We ran DFT-r2SCAN on neutral O at an interstitial site (O_i) in lanthanum hydride (La2H5) (space group No. 141) (28-atom cell, H-rich) and found that its formation energy is -5.43 eV.
We ran PBEsol+DMFT on magnesium copper oxide (Mg7CuO8) (space group No. 123) and found that its largest lasting moment of a d shell in the paramagnet is 0.925 μB and its largest instantaneous moment of a d shell is 0.963 μB.
We ran DFT-r2SCAN on the (001) surface plane of tantalum titanium oxide (TaTi2O6) (space group No. 136) (4.5 Å film) and found that its mean distance to the nearest neighbour is 1.895 Å, its distance between the film's outermost nuclei is 2.829 Å and its shortest distance between two atoms is 1.885 Å.
We ran DFT-HSE06 on a neutral Sn vacancy (3-fold site) in Sn2Ge2STe3 (space group R3m) (32-atom cell, from the pure elements) (remark: doubtful: it includes the strain energy of another functional's geometry) and found that its formation energy is 0.57 eV.
We ran r2SCAN+D3(BJ) on intermetallic CuInSn2 (space group No. 123) and found that its density of states within about 0.4 eV of the Fermi level is 0.404 states/eV per atom.
We ran DFT-PBEsol on YScGa (space group P4/nmm) and found that its density of states within about 0.4 eV of the Fermi level is 1.267 states/eV per atom.
When intermetallic V5Al2 (space group No. 12) is calculated with DFT-PBEsol, the bulk modulus is 167 GPa.
We ran r2SCAN+rVV10 on the (100) surface of Co2PtNi (space group I4/mmm) (3.6 Å film) (remark: doubtful) and found that its density of states within about 0.2 eV of the Fermi level is 0.881 states/eV per atom.